Within r2SCAN+rVV10, the reaction C6H17N2Si* + H2 → SiMe2(NMe2)2 + H* at a full inhibitor layer of bis(dimethylamino)dimethylsilane (bound by SiMe2(NMe2)2 → SiC6H17N2* + ½ H2; 2.0 per nm²) on clean Mo(110) (cell footprint 1.54 nm²) (remark: this method missed its lab check on layers' densities and losses; a barrierless path may exist; a higher saddle may lie on the way) is found to have a saddle-point energy relative to the isolated reactants of -0.14 eV and a highest energy barrier from a minimum lying on the path itself of 1.20 eV.
Within r2SCAN+rVV10, the reaction Zr(NMe2)4 → C8H23N4Zr* + H* (by C-H scission; Zr(NMe2)4 = tetrakis(dimethylamido)zirconium) at a full inhibitor layer of acetic acid (bound by AcOH → C2H3O2* + ½ H2; 6.7 per nm²), less one molecule per cell, on clean Cu(111) (cell footprint 1.48 nm²) (remark: not checked against measurements; an unconfirmed saddle; the inhibitors move aside, over an unknown barrier) is found to have a saddle-point energy relative to the isolated reactants of -0.36 eV, an activation energy E_a referenced to the adsorbed state of 0.55 eV and a ΔE_TS = E_TS(with inhibitor) − E_TS(without inhibitor), best site on each surface of 0.85 eV.
Within rev-vdW-DF2//r2SCAN+rVV10, the reaction O-H* + MoCl5 → O-MoCl4* + HCl at a full inhibitor layer of butyltrihydroxysilane (bound by Si(nBu)(OH)3 + H* → SiC4H11O2* + H2O; 2.8 per nm²), less one molecule per cell, on amorphous SiO2 with 4.1 OH per nm² (1.45 nm² cell) (remark: not checked against measurements; one patch of a glass that a learned potential made; the slab has a lower form) is found to have a saddle-point energy relative to the isolated reactants of 0.02 eV, an activation energy E_a referenced to the adsorbed state of 1.23 eV, a ΔE_TS = E_TS(with inhibitor) − E_TS(without inhibitor), best site on each surface of 0.33 eV, a reaction energy to the adsorbed products, relative to the separated reactants of -0.21 eV and a ΔE_r for non-interacting reactants going to non-interacting products of 0.19 eV.
Within r2SCAN+rVV10, the reaction Hf(NMe2)4 → Hf(NMe2)3* + NMe2* (Hf(NMe2)4 = tetrakis(dimethylamido)hafnium) at a full inhibitor layer of acetic acid (bound by AcOH → C2H3O2* + ½ H2; 7.4 per nm²) on clean W(110) (cell footprint 1.48 nm²) (remark: not checked against measurements; from a constrained structure, not a true saddle; the inhibitors move aside, over an unknown barrier) is found to have a saddle-point energy relative to the isolated reactants of 5.64 eV, an activation energy E_a referenced to the adsorbed state of 6.25 eV and a ΔE_TS = E_TS(with inhibitor) − E_TS(without inhibitor), best site on each surface of 9.23 eV.
Within rev-vdW-DF2 on r2SCAN+rVV10 geometries, the reaction Si-H + H2O → Si-OH + H2 of one molecule with one Si-H bond in hydrogenated amorphous silicon carbide (SiC:H) with 42% H (modelled as Si40C44H60) (at one 1.49 Å bond picked for a low transition state, with the attacked Si bonded to H at 1.49, C at 1.86, C at 1.90 and C at 1.92 Å, and the leaving H to 1 Si) (remark: barely checked against measurements; the glass is a bond-switching model; probably about 0.2 eV too low, to judge by coupled cluster on molecules) is found to have a barrier height ΔE‡ relative to the infinitely separated molecule and glass of 1.24 eV and an E_a (from the molecule's lowest state next to the bond) of 1.60 eV.
The reaction [CHO2]* + Ru(tmm)(CO)3 → [CHO2]Ru(tmm)(CO)2* + CO (Ru(tmm)(CO)3 = tricarbonyl(trimethylenemethane)ruthenium) at a full inhibitor layer of HCOOH (bound by HCOOH + NH2* → CHO2* + NH3; 4.3 per nm²), less one molecule per cell, on amorphous Si3N4, surface groups: 4.3 NH2/nm² + 4.3 NH/nm² (cell footprint 1.16 nm²) was studied in rev-vdW-DF2//r2SCAN+rVV10 (remark: not checked against measurements; its edge-sharing tetrahedra may be unusually reactive; one patch of a glass that a learned potential made; the slab has a lower form), where its saddle-point energy relative to the isolated reactants equals 1.08 eV, its activation energy E_a referenced to the adsorbed state equals 1.61 eV, its reaction energy to the adsorbed products, relative to the separated reactants equals 0.59 eV and its ΔE_r for non-interacting reactants going to non-interacting products equals 0.79 eV.
The reaction Si-O + HCl → Si-Cl + H-O of one molecule with one Si-O bond in amorphous SiO2 with one OH group to six Si (modelled as Si36O75H6) (at one 1.61 Å bond picked for a low product, with the attacked Si bonded to 4 O, and the leaving O to 2 Si at an angle of 141° to the bond) was studied in r2SCAN on r2SCAN+rVV10 geometries (remark: barely checked against measurements; the glass is a bond-switching model; probably about 0.2 eV too low, to judge by coupled cluster on molecules), where its barrier height ΔE‡ relative to the infinitely separated molecule and glass equals 1.36 eV and its E_a (from the molecule's lowest state next to the bond) equals 1.30 eV.
The reaction [C5H7O2]* + HfCl4 → Cl* + [C5H7O2]HfCl3* at a full inhibitor layer of acetylacetone (enol) (bound by Hacac → C5H7O2* + ½ H2; 2.7 per nm²), less one molecule per cell, on bare Co(0001) (1.47 nm² cell) was studied in r2SCAN+rVV10 (remark: not checked against measurements; a higher saddle may lie on the way; from a constrained structure, not a true saddle), where its saddle-point energy relative to the isolated reactants equals -2.13 eV and its activation energy E_a referenced to the adsorbed state equals 0.32 eV.
The reaction O-H* + MoCl5 → O-MoCl4* + HCl at a full inhibitor layer of (dimethylamino)trimethylsilane (bound by SiMe3(NMe2) + H* → SiC3H9* + C2H7N; 3.9 per nm²), less one molecule per cell, on amorphous Ta2O5 film surface with an areal OH density of 4.7/nm² (cell footprint 1.27 nm²) was studied in optB88-vdW//r2SCAN+rVV10 (remark: not checked against measurements; from a constrained structure, not a true saddle; one patch of a glass that a learned potential made; the slab has a lower form; the true top may be higher), where its saddle-point energy relative to the isolated reactants equals 0.60 eV, its activation energy E_a referenced to the adsorbed state equals 1.28 eV and its ΔE_TS = E_TS(with inhibitor) − E_TS(without inhibitor), best site on each surface equals 2.71 eV.
The reaction Hf(NMe2)4 → Hf(NMe2)3* + NMe2* (Hf(NMe2)4 = tetrakis(dimethylamido)hafnium) at a full inhibitor layer of aniline (bound by aniline → C6H6N* + ½ H2; 4.3 per nm²) on bare NiAl(110) slab (cell footprint 0.92 nm²) was studied in optB88-vdW//r2SCAN+rVV10 (remark: not checked against measurements; from a constrained structure, not a true saddle; its electronic state is in doubt; the inhibitors move aside, over an unknown barrier), where its saddle-point energy relative to the isolated reactants equals 3.85 eV, its activation energy E_a referenced to the adsorbed state equals 4.87 eV and its ΔE_TS = E_TS(with inhibitor) − E_TS(without inhibitor), best site on each surface equals 5.45 eV.
The reaction MoO2Cl2 → MoO2Cl2* (between the inhibitors) at a full inhibitor layer of (dimethylamino)trimethylsilane (bound by SiMe3(NMe2) → SiC5H14N* + ½ H2; 1.9 per nm²) on clean Ru(0001) (cell footprint 1.57 nm²) was studied in optB88-vdW//r2SCAN+rVV10 (remark: not checked against measurements; a lower path may exist; the inhibitors move aside, over an unknown barrier; the top may be a constrained point on the way into the layer), where its saddle-point energy relative to the isolated reactants equals -0.69 eV and its activation energy E_a referenced to the adsorbed state equals 0.29 eV.
Within PBE0-D3(BJ) on r2SCAN+rVV10 geometries, the reaction Al-O + H2O → Al-OH + H-O of one molecule with one Al-O bond in non-crystalline Zr2Al2O7 (single representative site, bond length 2.08 Å, nearest neighbors 5 O for the attacked Al and 2 Al and 2 Zr for the leaving O, whose other bonds lie at 91°, 94° and 109° to the breaking bond) (remark: barely checked against measurements; a learned potential made the glass; other bonds change too; probably about 0.2 eV too low, to judge by coupled cluster on molecules; the search is unsure in glasses with a metal) is found to have a barrier height ΔE‡ relative to the infinitely separated molecule and glass of 1.56 eV and an E_a (from the molecule's lowest state next to the bond) of 0.62 eV.
The reaction O-H* + Hf(NMe2)4 → O-Hf(NMe2)3* + HNMe2 (Hf(NMe2)4 = tetrakis(dimethylamido)hafnium) at a full inhibitor layer of butylphosphonic acid (bound by BuPO3H2 + OH* → PC4H10O3* + H2O; 4.5 per nm²), less one molecule per cell, on hydroxylated ZrO2(-111) in the monoclinic phase, with 4.5 bridging OH/nm² (cell footprint 1.33 nm²) was studied in HSE06-D3(BJ)//r2SCAN+rVV10 (remark: not checked against measurements; a higher saddle may lie on the way; an unconfirmed saddle; the reference layer relaxed to a lower form), where its saddle-point energy relative to the isolated reactants equals 0.82 eV, its activation energy E_a referenced to the adsorbed state equals 1.73 eV and its ΔE_TS = E_TS(with inhibitor) − E_TS(without inhibitor), best site on each surface equals 3.53 eV.
The reaction MoOF4 → MoOF4* (in which the surface's Si-H bond parts) on 2×1-reconstructed Si(100) with both atoms of each dimer terminated by one H apiece (cell footprint 1.18 nm²) was studied in HSE06-D3(BJ)//r2SCAN+rVV10 (remark: r2SCAN+rVV10 missed its lab check on barriers; a higher saddle may lie on the way; a spin crossing wasn't calculated; its electronic state is in doubt; the path was followed in a higher electronic state), where its saddle-point energy relative to the isolated reactants equals 0.73 eV.
Within r2SCAN+rVV10, the reaction [C2H6N]* + RuCp2 → C5H5* + [C2H6N]Ru(C5H5) (RuCp2 = bis(cyclopentadienyl)ruthenium) at a full inhibitor layer of bis(dimethylamino)dimethylsilane (bound by SiMe2(NMe2)2 → SiC4H12N* + C2H6N*; 1.1 per nm²) on bare TiN(100) (1.78 nm² cell) (remark: not checked against measurements; a structure isn't fully relaxed; from a constrained structure, not a true saddle) is found to have a saddle-point energy relative to the isolated reactants of 2.95 eV.
Within PBE0-D3(BJ) on r2SCAN+rVV10 geometries, the reaction Si-N + HF → Si-F + H-N of one molecule with one Si-N bond in non-crystalline Si4O5N2 (avg. over 3 typical bond sites) (remark: barely checked against measurements; a learned potential made the glass; probably about 0.2 eV too low, to judge by coupled cluster on molecules; at some sites the attacked bond doesn't fully break; at some sites a higher saddle may lie on the way) is found to have a barrier height ΔE‡ relative to the infinitely separated molecule and glass of 1.02 eV and an E_a (from the molecule's lowest state next to the bond) of 1.42 eV.